DFT results

Crystal  Case  Theory  Remark  Result
hydroxylated monoclinic HfO2(001), with 7.6 bridging OH per nm²  Cl atom (bonded to Mo, and to Hf of the surface; accepting an H bond from O) of intact adsorbed MoO2Cl2, coverage 0.95 per nm²  PBEsol ΔSCF on r²SCAN+rVV10 geometries  its lab check passed, but had no case like this  core-level Cl 2p3/2 binding energy (from the vacuum level of the adsorbate-free surface, calibrated to one measured line) 203.55 eV
bare alpha-quartz SiO$_2$ (0001) with a siloxane (Si–O–Si) bridged termination  Cl atom (in Cl3Hf; bonded to Hf; Cl-Hf 2.37 Å) of the adsorbed product of the step HfCl4 → HfCl3* + Cl*, areal coverage of 0.70 per square nanometer  HSE06 ΔSCF on r²SCAN+rVV10 geometries  its lab check passed, but had no case like this; the product may have lower forms  core-level Cl 2p3/2 binding energy (from the vacuum level of the adsorbate-free surface, calibrated to one measured line) 204.17 eV
bare, unpassivated NiSi(010) (space group No. 62, Pnma setting, b shortest)  Cl atom (bonded to P) of intact adsorbed PCl3, areal coverage of 0.89 per square nanometer  PBEsol ΔSCF on r²SCAN+rVV10 geometries  its lab check passed, but had no case like this; the thin slab distorts; the surface is metastable, as it has a lower form; at best metastable, as a reacted form is lower  core-level Cl 2p3/2 binding energy (from the Fermi level, calibrated to one measured line) 198.68 eV